First-principles data

[r²SCAN+U+rVV10] Cs3Fe2Cl9 (cesium iron chloride) [P63/mmc, No. 194]: NN Fe–Cl separation = 2.29 angstrom, NN Cs–Cl separation = 3.58 angstrom